Task: estimate the DD-r2SCAN + one-dimensional multiphonon theory with HSE06 coupling result for C incorporated on the O sublattice in ordered Hf0.5Zr0.5O2 [Pc] (O site, 2 Hf + 2 Zr neighbours at a mean 2.19 Å, net moment 0 μB at charge +4 and 1 μB at charge +3, metastable form at charge +4) (remark: it has rearranged away from the named sites; the host also self-traps holes; the repulsion is overstated; depends on where the coupling is taken; such values missed their lab check badly, and real capture can be far faster).
Answer: direct multiphonon capture cross-section at 300 K (hole capture at charge +3) 1.7e-21 cm²

Task: estimate the LC-ωPBE-D3(BJ)/SMD//B3LYP-D4 result for the attack of NH2O⁻ on Si(OH)2F-CH2SiH3 (a cluster representing SiC or SiCO) with Si–C cleavage in water (3 further explicit waters, etchant at 1 mol/L, a second alternative to the lowest path found, direct path with no adduct) (remark: this method missed its lab check).
Answer: Gibbs energy barrier at 25 °C (largest rise from the reactants or any minimum reached first) 150.0 kJ/mol

Task: estimate the r2SCAN result for Ag [Fm-3m] (shear plane (111), shear direction [-1-12], remaining stresses zero) (remark: past the first instability in r2SCAN).
Answer: lowest phonon frequency (over a small supercell's wavevectors without the translations, negative if imaginary, at 14% shear strain) 0.95 THz and lowest phonon frequency (over a small supercell's wavevectors without the translations, negative if imaginary, at 21% shear strain) -0.71 THz

Q: What does r2SCAN+rVV10 give for the band of the symmetric Si-C stretch of CH3 bonded to Si (mixed with the symmetric Si-O stretch of O bonded to two Si; one mode per cell) at the reacting site before the step O-SiMe3* + SiCl4 → O-SiCl3* + SiMe3Cl (earlier: SiMe3(NMe2) binds at O-H and loses NMe2 as HNMe2) on α-cristobalite SiO2(101) surface with 4.9 single silanol groups per nm² (lateral cell size 1.6 nm²) (remark: less sure, as it couples to atoms that were held)?
A: The share of the named motion in the band is 72 %.

Q: What does r2SCAN on r2SCAN+rVV10 geometries give for a Cl atom (bonded to B, and to Si of the surface; one of 2 alike) of intact adsorbed BCl3 on bare β-Si3N4(10-10) (coverage 0.76 per nm²) (remark: at best metastable, as a reacted form is lower; a bond of the surface opens)?
A: The Bader charge of Cl (ground state) is -0.68 e, the Bader charge of Cl (with the core hole, counting its charge) is 0.00 e and the adsorbate's gain of Bader electrons with the core hole (which overstates the charge transfer) is 0.22.

Q: What does RPBE ΔSCF on r2SCAN+rVV10 geometries give for a surface Ta atom (bonded to 5 N, and to Cl of the adsorbate; 0.7 Å below the adsorbate-free surface's top heavy atom; one of 2 alike) beside intact adsorbed ZrCl4 on distorted cubic TaN(100) without adsorbates (coverage 0.65 × 10¹⁴ cm⁻²) (remark: its lab check passed, but had no case like this; the thin slab distorts; the surface is metastable, as it has a lower form; the slab is probably too thin, so it may be 0.4 eV off)?
A: The core-level Ta 4f7/2 binding-energy shift (relative to the substrate's own line) is 0.02 eV.

Task: estimate the PBEsol result for BAs [F-43m] (uniaxial tension along [100] superimposed on a constant hydrostatic tensile stress of 2 GPa, other stress components relaxed, stress and strain relative to the hydrostatic state).
Answer: true tensile stress (at 15% tensile strain) 33.6 GPa, true tensile stress (at 17.5% tensile strain) 37.9 GPa, true tensile stress (at 20% tensile strain) 41.5 GPa, true tensile stress (at 22.5% tensile strain) 44.3 GPa, true tensile stress (at 25% tensile strain) 46.2 GPa and true tensile stress (at 27.5% tensile strain) 47.4 GPa

Q: What does rev-vdW-DF2 give for the reaction Al(N(CH3)2)3* → Al(N(CH3)2)2* + N(CH3)2* on Al/Sc-terminated Al3Sc(111) precovered with 7.9 Br per nm² (simulation cell of 2.03 nm² in the surface plane) (remark: this method missed its lab check on clean surfaces' barriers; the surface itself rearranges; the layer rearranges into a higher form than its reference, and a lower one may exist; only an estimate, as no saddle converged; it binds differently on the clean surface)?
A: The energy of the transition state less that on the clean surface, both relative to the gas is 2.84 eV.

Q: What does RPBE ΔSCF on r2SCAN+rVV10 geometries give for a surface Pd atom (bonded to 9 Pd, and to O of the adsorbate; level with the adsorbate-free surface's top heavy atom; one of 3 alike) beside the adsorbed product of the step H2O → OH* + H* (H2O dissociates at a bond to H) on clean Pd(111) surface (coverage 0.95 × 10¹⁴ cm⁻²) (remark: the product may have lower forms)?
A: The core-level Pd 3d5/2 binding energy (from the Fermi level, calibrated to one measured line) is 334.94 eV and the core-level Pd 3d5/2 binding-energy shift (relative to the substrate's own line) is -0.14 eV.

Task: estimate the RPBE on rev-vdW-DF2 geometries result for one Hf atom on a free-standing trigonal-prismatic (1H) NbS2 monolayer lacking one S atom in the upper face and the S atom directly beneath it (remark: not checked against measurements).
Answer: barrier to pass through the sheet from where it lands 1.55 eV

Q: What does TASK on r2SCAN geometries give for BAs (F-43m) with 3.12% of the B atoms replaced by Zn (1.1×10²¹ cm⁻³) (non-SOC calculation, ordered array of neutral impurities, host at its undoped r2SCAN lattice constants) (remark: the same calculation in HSE06 missed its lab check)?
A: The computed change in the band gap (undoped host with as many holes in jellium) is 0.020 eV, the optical effective mass (undoped host with as many holes in jellium) is 0.312 m_e and the unscreened plasma energy (undoped host with as many holes in jellium) is 2.25 eV.

Q: What does r2SCAN+rVV10 give for AlN in the flat-layer P6_3/mmc-type hexagonal structure (planarity imposed), with Ga on 16.7% and Gd on 16.7% of cation sites (zero stress, one Al32Ga8Gd8N48 special quasirandom structure (SQS))?
A: The effective coordination number of N is 3.9 and the mean bond length of N is 1.985 Å.

Q: What does rev-vdW-DF2 give for the reaction N2O* → NO* + N* on Ir(111) precovered with 1.9 (EtCp) per nm² (1.61 nm² cell) (remark: this method missed its lab check on clean surfaces' barriers)?
A: The activation barrier from the adsorbed reactant is 0.62 eV and the energy of the transition state relative to the gas-phase reactant is -0.23 eV.

Task: estimate the rev-vdW-DF2 on r2SCAN+rVV10 geometries result for one Ne atom in Al3O3N in the amorphous state (remark: not checked against measurements; a learned potential made the glass; in some cells the top is approximate, as no saddle converged, or what the saddle joins is unconfirmed, or the barrier is only a lower bound for its path).
Answer: barrier to permeation (highest point of the easiest path through the glass, relative to the free gas, median over 5 cells) 3.31 eV and barrier to diffusion (highest point of the easiest path through the glass, relative to the lowest site, median over 5 cells) 2.52 eV

Task: estimate the r2SCAN result for 3C-SiC:Zn (F-43m, [Zn] = 3.0×10²¹ cm⁻³, 6.25% of C sites) (non-SOC calculation, ordered array of neutral impurities, host at its undoped r2SCAN lattice constants) (remark: not checked against measurements; the valence band edge is ill-defined).
Answer: computed mean energy of the majority-spin Zn p level in the gap (above the valence band edge) 1.09 eV, computed bottom of the majority-spin Zn p level in the gap (above the valence band edge) 0.72 eV, computed top of the majority-spin Zn p level in the gap (above the valence band edge) 1.54 eV, filling of the majority-spin Zn p level in the gap 100 % and share on Zn of the majority-spin Zn p level in the gap 29 %

Q: What does r2SCAN on r2SCAN+rVV10 geometries give for 2H-phase MoTe2 (P63/mmc) with 6.25% substitution of F for Te (dopant density 1.6×10²¹ cm⁻³) (no SOC, bulk layered, periodic neutral dopants at the undoped r2SCAN+rVV10 lattice constants, 3m site) (remark: not checked against measurements; another form is close in energy, and other methods may prefer it)?
A: The shift on doping of the lowest level into which the conduction band edge splits (majority spin) is -1.199 eV, the spectral weight of the lowest level into which the conduction band edge splits (majority spin) is 11 %, the shift on doping of the second-lowest level into which the conduction band edge splits (majority spin) is 0.166 eV, the spectral weight of the second-lowest level into which the conduction band edge splits (majority spin) is 51 %, the shift on doping of the third-lowest level into which the conduction band edge splits (majority spin) is 0.432 eV and the spectral weight of the third-lowest level into which the conduction band edge splits (majority spin) is 13 %.

Q: What does HSE06 at r2SCAN's lattice give for Si incorporated on the Sb sublattice in zinc-blende GaSb [F-43m] (charge -1, Td symmetry, local vibrational mode: the only one, 3-fold degenerate)?
A: The harmonic wavenumber (64-site cell, one k-point) is 364 cm-1.

Q: What does RPBE give for titanium boride (TiB2) [P6/mmm] (AlB2-type crystal, [10-10] tensile test, cell otherwise free to relax) (remark: the same calculation in r2SCAN missed its lab check)?
A: The ideal tensile strength (first peak of the true stress) is 50.6 GPa.

Q: What does HSE06 on r2SCAN geometries give for a Zn atom (bonded to 4 O at 1.91 to 2.01 Å) in non-crystalline In–Ga–Zn oxide with [In]:[Ga]:[Zn] = 3:1:1 (melt-quench model no. 6, without defects) (remark: such values missed their lab check; a learned potential made the glass)?
A: The quadrupole coupling C_Q of ⁶⁷Zn is 17.2 MHz.

Task: estimate the HSE06-D3(BJ)//r2SCAN+rVV10 result for a neutral Sb atom on Ge's site in clean Ge(001)-2×1, strained by −3.0% in its plane (1.20 nm² cell) (remark: r2SCAN+rVV10 missed its lab check; includes a rearrangement of the surface; the reference has a trapped carrier, so it depends on that one's depth).
Answer: segregation energy from the ninth atomic layer to the top atomic layer (negative if favourable) -1.51 eV

Task: estimate the transition-state theory on RPBE//r2SCAN+rVV10 result for the etch step (*N)(*O)2Si(NH2) + HF(g) → (*N)(*O)SiF(NH2) + *OH (HF breaking the Si-O back bond) on amorphous Si2N2O surface with 1.7 NH2/nm², 3.4 OH/nm² and 3.4 NH/nm² (site: Si, initial bonds: O 1.63 Å, O 1.64 Å, N 1.71 Å, N 1.72 Å, bond broken: 1.63 Å, cell area: 1.18 nm²) (remark: r2SCAN+rVV10 missed its lab check on barriers; its edge-sharing tetrahedra may be unusually reactive; one patch of a glass that a learned potential made; one site of one small amorphous model; the surface is metastable, as it has a lower form).
Answer: log10 of the rate of crossing the barrier in s⁻¹ (from the gas at 1 Torr, per free site, 250 °C) -4.0, log10 of the rate of crossing the barrier in s⁻¹ (from the gas at 1 Torr, per free site, 600 °C) -1.4, log10 of the rate constant of crossing the barrier in s⁻¹ (from the adsorbed state, 25 °C) -7.7, log10 of the rate constant of crossing the barrier in s⁻¹ (from the adsorbed state, 250 °C) 1.3 and log10 of the rate constant of crossing the barrier in s⁻¹ (from the adsorbed state, 600 °C) 6.1

Q: What does HSE06 on r2SCAN geometries give for a Zn atom (bonded to 4 O at 1.97 to 2.09 Å) in amorphous In-Zn oxide (In:Zn = 5:1) (defect-free, quenched sample 3) (remark: such values missed their lab check; a learned potential made the glass)?
A: The quadrupole coupling C_Q of ⁶⁷Zn is -22.9 MHz.

Q: What does LAK on r2SCAN geometries give for the metal atom (of those within 4 Å) whose 1s level changes most at an O vacancy (charge +2) in amorphous Ga-Zn-O with Ga:Zn = 2:1 (remark: such values missed their lab check; a learned potential made the glass; some sites include a lasting rearrangement of the glass)?
A: The size of the quadrupole coupling C_Q of ⁶⁷Zn (mean over 12 sites where that is Zn) is 41.4 MHz, the size of the quadrupole coupling C_Q of ⁶⁷Zn (lowest of 12 sites where that is Zn) is 20.7 MHz, the size of the quadrupole coupling C_Q of ⁶⁷Zn (highest of 12 sites where that is Zn) is 58.6 MHz, the scatter (1σ) of the size of the quadrupole coupling C_Q of ⁶⁷Zn (over 12 sites where that is Zn) is 14.0 MHz, the size of the quadrupole coupling C_Q of ⁶⁷Zn (mean over the 7 sites where it's bonded to 3 O) is 52.1 MHz and the size of the quadrupole coupling C_Q of ⁶⁷Zn (mean over the 4 sites where it's bonded to 4 O) is 26.5 MHz.

Q: What does HSE06 on r2SCAN geometries give for an O atom (bonded to 1 In and 3 Ga; 3.88 Å from the defect) at an O vacancy (charge +2; the missing O was bonded to 3 In and 1 Ga; nearest metals Ga at 2.3 Å, In at 2.3 Å, In at 2.4 Å, In at 2.7 Å and Ga at 2.9 Å) in amorphous In-Ga-O with In:Ga = 1:2 (remark: such values missed their lab check; a learned potential made the glass)?
A: The quadrupole coupling C_Q of ¹⁷O is 3.35 MHz.